DFT results

With r2SCAN+rVV10, we obtain for tetragonal TlInTe2 (110) with a tetragonal Y2Ge2O7 (100) overlayer an interfacial work of separation of 0.53 J/m² and an interfacial dipole energy of -0.32 eV.
Calculations on monolayer BiOCl on Pb(100) with r2SCAN+rVV10 with HSE06 band edges (remark: this method failed a lab check: a barrier's change between two contacts, against spectra) yield an n-type Schottky barrier of -0.414 eV.
Calculations on a Cr-on-Al substitution in a-Al2HfO5 (site average) with HSE06 (remark: this method failed its lab check; a learned potential made the glass) yield an effective Hubbard correlation energy U of the defect in the +2 charge state of 0.42 eV.
With r2SCAN+rVV10, we obtain for ordered In0.2Al0.8Sb (space group Imm2, orthorhombic) a single-axis rms displacement u_rms (In, 0 K) of 0.043 angstrom, a single-axis rms displacement u_rms (Al, 0 K) of 0.055 angstrom and a single-axis rms displacement u_rms (Sb, 0 K) of 0.040 angstrom.
Calculations on La2(CN2)NCl (space group Cmmm) (at 600 K) with r²SCAN yield an intragrain lattice thermal conductivity along a for a grain size of 100 nm of 1.3 W m-1 K-1, a lattice contribution to the thermal conductivity along b within one grain of size 100 nm of 1.6 W m-1 K-1 and an intragrain lattice thermal conductivity along c for a grain size of 100 nm of 3.0 W m-1 K-1.
With r2SCAN with spin–orbit coupling, we obtain for Cu2MnSc3 (space group P4/mmm, tetragonal) an orbital contribution to the Mn magnetic moment with spins oriented along the a axis of 0.007 μ_B and a Mn orbital magnetic moment (spin quantization axis along c) of 0.009 μ_B.
Calculations on Fe6Ge6Zr (space group P6/mmm, hexagonal) with r2SCAN with spin–orbit coupling yield a Fe orbital magnetic moment (spin quantization axis along c) of 0.057 μ_B and an orbital contribution to the Fe magnetic moment with spins oriented along the a axis of 0.059 μ_B.
With r²SCAN, we obtain for Pt2Y2Zn15 (space group R-3m, rhombohedral) an electric field gradient (EFG) Vzz at platinum nuclei of 3.82 ×10²¹ V/m² and an EFG asymmetry parameter η at the Pt site of 0.00.
Calculations on Mg2HgZnSe4 (space group I-42m) with r2SCAN+rVV10 yield an electric field gradient (EFG) Vzz at mercury nuclei of 4.07 ×10²¹ V/m² and an EFG asymmetry parameter η at the Hg site of 0.00.
Calculations on Ba3BiN (space group P63/mmc) with HSE06 with spin–orbit coupling yield a S (undoped, τ ∝ 1/DOS, 600 K) of 518 uV/K and a S (undoped, τ ∝ 1/DOS, 900 K) of 394 uV/K.
With r2SCAN with spin–orbit coupling, we obtain for GaMg2MnN4 (space group Pmn21, orthorhombic) a MAE density of 0.0026 MJ/m³ and a magnetocrystalline anisotropy energy of 0.0015 meV per magnetic atom.
With CAM-B3LYP, we obtain for tetragonal EuO4V (space group I41/amd, tetragonal) (r²SCAN-relaxed geometry) a theoretical Eg of 6.95 eV.